LaCoB₃O₇ (021) surface in Cmme, BO₃-terminated, with B beneath, from the bulk band edges
functional: r2SCAN+U
electron affinity χ: 2.88 eV

BaSnF6 in R-3, interstitial H
functional: DD-RSH-CAM
trap level E_t − E_v (−/+): 8.99 eV
trap depth E_c − E_t (−/+): 2.80 eV

Bi₂Si₂O₇ (001) surface in C2/m, terminated by a half layer of Bi, with 3 O beneath, from the bulk band edges
functional: DFT-r2SCAN
VBM depth below vacuum: 3.99 eV

WN₂ in Fd3̄m, Nᵢ center
functional: r2SCAN with HSE06 band edges
remark: further charges may be stable
N_unpaired (q = +1): 0.00
N_unpaired (q = 0): 1